LDA gives CdSn₃O₄ (Pmm2) (at p = 6 GPa) a theoretical band gap Eg of 0.0 eV.
r2SCAN+D3(BJ) gives TiSn₂S₃Se₃ (P3m1) (remark: doubtful: the gap is so narrow that the bands may be crossed or inverted) a theoretical band gap Eg of 0.1 eV.
HSE06 gives ordered Hf₀.₅Ti₀.₅O₂ (I4₁md) a theoretical band gap Eg of 3.9 eV. Measurements on Hf0.5Ti0.5O2 (orthorhombic, Pbcn) find an optical gap of 3.42 eV (film, as deposited, indirect allowed transition, XPS Hf:Ti 0.48:0.52, optical absorption).
HSE03 gives GeSi₂N₄ (R3m) (under uniaxial strain of +1.5% in the [0001] direction) a theoretical band gap Eg of 3.5 eV.
r2SCAN+rVV10 predicts that Heusler LiAg₂Sn has a theoretical band gap Eg of 0.0 eV.
PBE predicts that CaPbTi₂O₆ (Imm2) has a theoretical band gap Eg of 2.0 eV.
PBEsol predicts that NbAl₃ (Cmmm) has a theoretical band gap Eg of 0.0 eV. When NbAl3 (tI8 (Al3Ti type), I4/mmm) is measured, the band gap is 0 eV (a metal, no gap).
GW (G0W0 from PBEsol) predicts that cubic LaAlO3 (Pm-3m) has a theoretical band gap Eg of 4.8 eV. In experiments on LaAlO3 (perovskite, R-3c), the band gap is 5.6 eV.